Computed values

* Sc3InGa2N6 (space group P3m1), -2.4% biaxial strain in the (0001) plane: PET-OMat-S+D3(BJ) (machine-learned potential) mean atomic volume 10.5 A^3/atom
* SiGe (space group Cm), -1.6% biaxial strain in the (010) plane: GFN1-xTB (tight binding) mean atomic volume 22.6 A^3/atom
* HfGe (space group Fm-3m, No. 225): GGA-PBE mean atomic volume 20.2 A^3/atom
* CaHgAs (space group P63/mmc, No. 194): rSCAN (remark: doubtful: it includes the strain energy of another functional's geometry) E_f -0.59 eV/atom
* K6S2HCl (space group C2, No. 5): PBE+D4 electron effective mass 0.69 mₑ
* Mg4Zn3O7 (space group R-3m, No. 166), +1.2% equibiaxial strain in (0001): rigid-ion Morse (force field) energy relative to the unstrained structure 2.972 meV atom⁻¹, average in-plane stress (tensile positive) 4.170 GPa
* Hg3Zn3SSe5 (space group P3m1, No. 156): LAK (remark: doubtful: the gap is so narrow that the bands may be inverted) electron effective mass 0.05 mₑ
* HfTiB4 (space group P6/mmm), +3.6% uniaxial strain along [0001]: LAK mean atomic volume 9.6 A^3/atom
* NbSTe (space group F-43m, No. 216): r²SCAN mean atomic volume 25.1 A^3/atom
* Li2TaPO6 (space group R-3, No. 148): GGA-PBE lowest ω_opt(Γ) (< 0 if imaginary) 112.5 cm^-1, relative permittivity εr (electronic contribution, averaged over directions) 4.659, static refractive index n(0) averaged over directions 2.159, Δn (ne − no) 0.090
* NaCl-type lithium hydride, +1.8% shear deformation between [110] and [001]: HSE06@PBE calculated lowest direct bandgap 3.970 eV
* BaCaSn2O6 (space group Amm2): r²SCAN mean atomic volume 13.6 A^3/atom